We ran r2SCAN with half a core hole on an O atom (of a hydroxyl; neighbours In at 2.15 Å (which has 6 O), In at 2.25 Å (6 O), In at 2.51 Å (6 O); H at 0.991 Å; 0.99 Å from the defect) at interstitial H (charge +1; as a hydroxyl; nearest metals In at 2.5 Å, In at 2.7 Å, Ga at 2.7 Å, Ga at 2.9 Å and In at 3.1 Å) in amorphous InGaZnO₄ (remark: such values missed their lab check; a learned potential made the glass) and found that its shift of the onset of the O K-edge absorption (relative to the same atom without the defect) is 2.29 eV and its shift of the centroid of the O K-edge absorption (relative to the same atom without the defect) is 1.59 eV.

When a C atom (in a molecule with no bond to the surface; bonded to H, N and 2 C; one of 2 alike) of intact adsorbed SiH3(NiPr2) on α-cristobalite SiO2(101) with 4.9 single silanols per nm² (coverage 0.61 per nm²) is calculated with PBEsol ΔSCF on r2SCAN+rVV10 geometries (remark: not checked against measurements), the core-level C 1s binding-energy shift (relative to C bonded to H, N and 2 C in gaseous SiH3(NiPr2)) is 0.00 eV.